[DFT (r2SCAN)] VSn4 (Im-3m): computed band-gap energy (incl. SOC) = 0.00 eV
[r2SCAN+rVV10] La2PTe (R3m): La 5d orbital occupancy per atom = 2.0, La 4f orbital occupancy per atom = 0.2, La 4f-band center vs. EF (occupied states) = -2.34 eV, P 3p orbital occupancy per atom = 3.7, P 3p-band center vs. EF (occupied states) = -2.55 eV, Te 5s orbital occupancy per atom = 1.6
[DFT (r2SCAN)] orthorhombic IrRh2Co2Ca2B4 (Fmmm): plasma frequency ωp = 3.22 eV, root mean square (RMS) electron velocity on the Fermi surface = 3.54 ×10⁵ m/s, electrical resistivity times electron MFP = 19.1 ×10⁻¹⁶ Ω m², minimum plasma energy ħω_p = 2.84 eV, maximum plasma frequency = 3.49 eV, product of resistivity and electron mean free path along the most favourable axis = 18.0 ×10⁻¹⁶ Ω m²
[DFT (r2SCAN)] monoclinic Zn3(AsO4)2 (zinc orthoarsenate) (P21/c): mean Bader atomic volume of zinc = 9.9 Å³, mean Bader atomic volume of arsenic = 7.5 Å³, mean Bader atomic volume of oxygen = 14.4 Å³